DFT results

solid Ga2(C11H23NO3)2(Me)2 (C11H23NO3 has SMILES COCCN(CC(C)(C)[O-])CC(C)(C)[O-]) (1-formula-unit primitive cell of a hypothetical P1̄ molecular crystal, packed as in the analogous Al compound) was studied in rev-vdW-DF2, where its shortest intermolecular d(Ga···C) equals 4.30 Å.